Simulation summary

Compound	System	Theory	Remark	Thermochemical threshold energy at 0 K [eV]
gas-phase dissociative ionization e⁻ + Pd(allyl)(NH2) → Pd(NH2)⁺ + allyl + 2 e⁻	-	ωB97M-V//ωB97X-D3(BJ)	not checked against measurements; unsure, as CCSD(T) disagrees	10.26
the gas-phase dissociative electron attachment e⁻ + GeH2(thf) → GeH(thf) + H⁻	thf: tetrahydrofuran	CCSD(T)//ωB97X-D3(BJ)	not checked against measurements	2.31
the gas-phase dissociative electron attachment e⁻ + Hf(NMe2)3(OiPr) → Hf(NMe2)2(OiPr) + NMe2⁻	-	ωB97M-V//ωB97X-D3(BJ)	not checked against measurements	3.64
gas-phase ion-pair formation e⁻ + AlCpCl2 → AlCl2⁻ + Cp⁺ + e⁻	-	r2SCAN-D4//ωB97X-D3(BJ)	not checked against measurements	9.35
gas-phase dissociative electron attachment e⁻ + SiMe2(OSiH3) → SiMe2⁻ + SiH3O	-	B2GP-PLYP-D3(BJ)//ωB97X-D3(BJ)	not checked against measurements	4.26
the gas-phase dissociative ionization e⁻ + WCp(NO) → WCp + NO⁺ + 2 e⁻	-	r2SCAN-D4//ωB97X-D3(BJ)	not checked against measurements; a ground state's spin is unsure; a structure keeps a stray imaginary mode	13.87
gas-phase dissociative electron attachment e⁻ + RuMeF → RuF⁻ + CH3	-	PBE0-D3(BJ)//ωB97X-D3(BJ)	not checked against measurements	1.28
gas-phase dissociative electron attachment e⁻ + BCl2(NHtBu) → BCl(NHtBu) + Cl⁻	-	r2SCAN-D4//ωB97X-D3(BJ)	not checked against measurements	1.37
the gas-phase ion-pair formation e⁻ + AlCl → Al⁺ + Cl⁻ + e⁻	-	PBE0-D3(BJ)//ωB97X-D3(BJ)	not checked against measurements	7.67
the gas-phase dissociative ionization e⁻ + Al(iBu)Cl2 → AlCl2⁺ + iBu + 2 e⁻	-	r2SCAN-D4//ωB97X-D3(BJ)	not checked against measurements	11.07
the gas-phase dissociative electron attachment e⁻ + MeNO2 → NO2 + CH3⁻	parent molecule: nitromethane	CCSD(T)//ωB97X-D3(BJ)	not checked against measurements	2.49
CFBr₂ + Br⁺ + 2e⁻ channel in the electron ionization of gas-phase CFBr₃	-	r2SCAN-D4//ωB97X-D3(BJ)	-	14.19
gas-phase dissociative ionization e⁻ + HiPr-amd → iPr-amd + H⁺ + 2 e⁻	parent molecule: N,N'-diisopropylacetamidine	PBE0-D3(BJ)//ωB97X-D3(BJ)	-	17.58
gas-phase ion-pair formation e⁻ + TaCl4(NMe2) → TaCl3(NMe2)⁺ + Cl⁻ + e⁻	-	ωB97M-V//ωB97X-D3(BJ)	not checked against measurements	6.63
the gas-phase dissociative electron attachment e⁻ + SnCl3(OH) → SnCl3 + OH⁻	-	PBE0-D3(BJ)//ωB97X-D3(BJ)	not checked against measurements	1.86
gas-phase dissociative ionization e⁻ + PhEt → Ph⁺ + C2H5 + 2 e⁻	parent molecule: ethylbenzene	ωB97M-V//ωB97X-D3(BJ)	-	12.42
gas-phase ion-pair formation e⁻ + Si(iPr)F2 → SiF2⁻ + iPr⁺ + e⁻	-	B2GP-PLYP-D3(BJ)//ωB97X-D3(BJ)	not checked against measurements	8.56
the gas-phase dissociative ionization e⁻ + MgBr(OH) → Mg(OH) + Br⁺ + 2 e⁻	-	B2GP-PLYP-D3(BJ)//ωB97X-D3(BJ)	not checked against measurements	15.80
CF₃CFCH₂OH⁺ (rearranged) + F + 2e⁻ channel in the electron ionization of gas-phase C₂F₅CH₂OH	parent molecule: 2,2,3,3,3-pentafluoro-1-propanol	r2SCAN-D4//ωB97X-D3(BJ)	-	13.25
the gas-phase dissociative ionization e⁻ + MoCl4(NCMe)2 → MoCl3(NCMe)2⁺ + Cl + 2 e⁻	NCMe: acetonitrile	PBE0-D3(BJ)//ωB97X-D3(BJ)	not checked against measurements	8.86
gas-phase electron-impact dissociative ionization e + SnCl₂(OH) → SnCl₂⁺ + OH + 2e	-	PBE0-D3(BJ)//ωB97X-D3(BJ)	not checked against measurements	11.67
dissociative electron ionisation of an isolated Si(GeH₃)Cl₃ molecule into Si(GeH₃)Cl₂⁺, atomic chlorine and 2 outgoing electrons	-	ωB97M-V//ωB97X-D3(BJ)	not checked against measurements	11.77
dissociative electron ionisation of an isolated RhHCl molecule into RhCl⁺, atomic hydrogen and 2 outgoing electrons	-	PBE0-D3(BJ)//ωB97X-D3(BJ)	not checked against measurements	11.36
the gas-phase dissociative ionization e⁻ + Rh(CO)(N2) → Rh(N2)⁺ + CO + 2 e⁻	-	ωB97M-V//ωB97X-D3(BJ)	not checked against measurements; unsure, as CCSD(T) disagrees	9.10
gas-phase DEA pathway from Co(PF₃)₂ to the fragment anion PF₃⁻ and its neutral counterpart Co(PF₃)	-	r2SCAN-D4//ωB97X-D3(BJ)	not checked against measurements; the double hybrid and the other functionals disagree	1.85
gas-phase dissociative electron attachment e⁻ + Si(O)HMe → Si(O)Me + H⁻	-	B2GP-PLYP-D3(BJ)//ωB97X-D3(BJ)	not checked against measurements	2.99
gas-phase ion-pair process e⁻ + YH₂(OH) → YH₂⁺ + OH⁻ + e⁻	-	r2SCAN-D4//ωB97X-D3(BJ)	not checked against measurements	10.06
gas-phase ion-pair formation e⁻ + GaBr3(PMe3) → GaBr2(PMe3)⁺ + Br⁻ + e⁻	-	ωB97M-V//ωB97X-D3(BJ)	not checked against measurements	6.49
the gas-phase dissociative ionization e⁻ + GeF4(OMe2) → GeF3(OMe2) + F⁺ + 2 e⁻	-	B2GP-PLYP-D3(BJ)//ωB97X-D3(BJ)	not checked against measurements	22.63
gas-phase dissociative electron attachment e⁻ + Ta(CH2Ph)Cl4 → TaCl4⁻ + CH2Ph	-	B2GP-PLYP-D3(BJ)//ωB97X-D3(BJ)	not checked against measurements; a ground state's spin is unsure; spin-contaminated	0.66
Rh(CO) + H⁻ channel of DEA to gaseous RhH(CO)	-	CCSD(T)//ωB97X-D3(BJ)	not checked against measurements; some of this molecule's thresholds have a large triples correction	2.16
reaction ZrO(OH)(g) + e⁻ → Zr(OH)⁺(g) + O⁻(g) + e⁻	-	CCSD(T)//ωB97X-D3(BJ)	not checked against measurements	12.61